Within r2SCAN meta-GGA, a (111) film of Nb (thickness ~11 Å, Ti replacing the outermost Nb atoms) is found to have a density of states N(E) averaged over approximately E$_{F}$ ± 0.2 eV of 1.295 states/eV per atom.

The (001) surface of ZrPtGa2 (Pnma) (9.8 Å film) was studied in vdW-DF3-opt2 (remark: doubtful: it includes the strain energy of another functional's geometry), where its specific surface energy equals 2.0 J m-2.

Within DFT-LDA, Si7C4Ge3 (P1) is found to have a density of states N(E) averaged over approximately E$_{F}$ ± 0.4 eV of 0.105 states/eV per atom.

A Ga substitutional on Si (GaSi) in β-Sr$_{2}$SiO$_{4}$ (P2$_{1}$/c, no. 14) (1 out of 4) was studied in DFT (PBEsol), where its net magnetic moment of the simulation cell (spin only) equals 1 μB and its maximum spin magnetic moment on a single atom equals 0.424 μB.

trigonal Al$_{2}$ZnNi$_{2}$ (P$\bar{3}$m1, no. 164) was studied in DFT (PBEsol), where its bulk modulus K equals 140 GPa.

tetragonal RuBaP (P4/nmm, no. 129) was studied in DFT (PBEsol), where its elastic stiffness constant C$_{33}$ equals 32.25 GPa, its elastic stiffness constant C$_{44}$ equals 5.06 GPa and its polycrystalline Poisson's ratio ν (Hill average) equals 0.257.

The (10$\bar{1}$0) surface plane of calcium-intercalated graphite (CaC$_{6}$) (5.0 Å thin film) was studied in HSE06 hybrid DFT, where its work function equals 3.5 eV.

Nb substituting for Y (site 1 of 2) in cubic Y2O3 (Ia-3) (1 in 16) was studied in r2SCAN meta-GGA, where its substitution energy E$_{sub}$ equals 4.7 eV.

the orthorhombic In$_{2}$ZnSc(0 0 1) surface (Cmcm, no. 63) (5.0 Å thin film) was studied in DFT (PBEsol) (remark: doubtful), where its density of states N(E) averaged over approximately E$_{F}$ ± 0.2 eV equals 0.737 states/eV per atom.

Within r2SCAN meta-GGA, the tetragonal Cr$_{2}$ReO$_{6}$(0 0 1) surface (P4$_{2}$/mnm, no. 136) (9.0 Å thin film) is found to have a maximum spin magnetic moment on a single atom of 2.558 μB.

Within r2SCAN meta-GGA, the tetragonal ZnScLa$_{2}$(1 1 0) surface (P4mm, no. 99) (7.5 Å thin film) is found to have a mean NN distance of 3.025 Å, a film thickness (nucleus to nucleus) of 5.209 Å and a smallest interatomic separation of 2.731 Å.

the α-cristobalite SiO$_{2}$(0 0 1) surface (P4$_{1}$2$_{1}$2, no. 92) (12.3 Å thin film) was studied in SCAN, where its IP equals 8.4 eV. Experimentally, SiO2 (amorphous) has an ionisation energy of 9.4 eV.